We ran optB86b-vdW on the AbC BcA-stacked SnSSe/ZrS₂ heterobilayer with SnSSe on top, ordered S-Sn-Se from the bottom (stacking notation starts at the bottom, capitals mark anions, common in-plane lattice imposed on the layers) (remark: not checked against measurements; sensitive to the choice of valence shells) and found that its energy relative to AbC AbC stacking is 19.73 meV per unit cell and its interlayer spacing between the facing atomic planes is 3.026 Å.
We ran DFT-LDA on a parallel bilayer of CdI2-type ZnBr2 on SnS2 midway between AbC AbC and AbC BcA stacking (stacking notation starts at the bottom, capitals mark anions, common in-plane lattice imposed on the layers) (remark: not checked against measurements) and found that its energy relative to AbC AbC stacking is 16.52 meV per unit cell, its interlayer spacing between the facing atomic planes is 3.157 Å and its electrostatic potential step (vacuum above minus below) is 119.2 mV.
When a PtSSe (S-Pt-Se from the bottom) on PtSe₂ bilayer with the top layer displaced halfway from the AbC AbC toward the AbC BcA stacking (stacking notation starts at the bottom, capitals mark anions, common in-plane lattice imposed on the layers) is calculated with optB86b-vdW (remark: not checked against measurements; sensitive to the choice of valence shells), the energy relative to AbC AbC stacking is 70.54 meV per unit cell and the interlayer spacing between the facing atomic planes is 2.952 Å.
When a parallel bilayer of CdI2-type ZnBr2 on ZrS2 in AbC BcA stacking (sites lettered from the bottom, anions in capitals, strained to a common lattice) is calculated with optB86b-vdW (remark: not checked against measurements; sensitive to the choice of valence shells), the energy relative to AbC AbC stacking is 11.92 meV per unit cell and the interlayer spacing between the facing atomic planes is 3.166 Å.
We ran HSE06-D3(BJ) on r²SCAN+rVV10 geometries on a bilayer of BiTeCl (Cl-Bi-Te from the bottom) on BiTeCl (Te-Bi-Cl from the bottom) midway between AbC AbC and AbC BcA stacking (stacking listed bottom to top, anions in uppercase) (remark: not checked against measurements; sensitive to the layer spacing, which this method didn't relax) and found that its energy relative to AbC AbC stacking is 27.45 meV per unit cell.
We ran r²SCAN+rVV10 on SnSe₂ with a parallel MgBr₂ layer on top in AbC CaB stacking (stacking notation starts at the bottom, capitals mark anions, common in-plane lattice imposed on the layers) (remark: not checked against measurements) and found that its energy relative to AbC AbC stacking is 58.87 meV per unit cell, its interlayer spacing between the facing atomic planes is 3.902 Å and its electrostatic potential step (vacuum above minus below) is 46.8 mV.
We ran HSE06-D3(BJ) on r²SCAN+rVV10 geometries on a bilayer of HfSSe (Se-Hf-S from the bottom) on HfSe2 in AbC CaB stacking (sites lettered from the bottom, anions in capitals, strained to a common lattice) (remark: not checked against measurements; sensitive to the layer spacing, which this method didn't relax) and found that its energy relative to AbC AbC stacking is 134.82 meV per unit cell.
We ran r²SCAN+rVV10 on a bilayer of HfSSe (Se-Hf-S from the bottom) on HfSSe (S-Hf-Se from the bottom) in AbC CaB stacking (sites lettered from the bottom, anions in capitals) (remark: not checked against measurements) and found that its energy relative to AbC AbC stacking is 78.93 meV per unit cell and its interlayer spacing between the facing atomic planes is 3.752 Å.
When a bilayer of PtSSe (S-Pt-Se from the bottom) on SnS2 in AbC CaB stacking (sites lettered from the bottom, anions in capitals, strained to a common lattice) is calculated with DFT-LDA (remark: not checked against measurements), the energy relative to AbC AbC stacking is 115.14 meV per unit cell, the interlayer spacing between the facing atomic planes is 3.575 Å and the electrostatic potential step (vacuum above minus below) is 615.3 mV.
We ran r²SCAN+rVV10 on a parallel bilayer of MgCl2 on SnS2 with its upper layer shifted 5/6 of the cell's long diagonal from AbC CaB stacking (sites lettered from the bottom, anions in capitals, strained to a common lattice, AbC AbC is at 1/3) (remark: not checked against measurements) and found that its energy relative to AbC AbC stacking is 33.38 meV per unit cell, its interlayer spacing between the facing atomic planes is 3.491 Å and its electrostatic potential step (vacuum above minus below) is 51.3 mV.
When a bilayer of ZrSSe (Se-Zr-S from the bottom) on ZrSSe (S-Zr-Se from the bottom) in AbC CaB stacking (stacking listed bottom to top, anions in uppercase) is calculated with rev-vdW-DF2 (remark: not checked against measurements; sensitive to the choice of valence shells), the energy relative to AbC AbC stacking is 91.73 meV per unit cell and the interlayer spacing between the facing atomic planes is 3.603 Å.
When a bilayer of BiTeI (Te-Bi-I from the bottom) in AbC BcA stacking (sites lettered from the bottom, anions in capitals) is calculated with r²SCAN+rVV10 (remark: not checked against measurements), the energy relative to AbC AbC stacking is 6.50 meV per unit cell, the electrostatic potential step (vacuum above minus below) is -798.8 mV and the electron transfer from the lower layer to the upper is 0.97 ×10¹² cm⁻².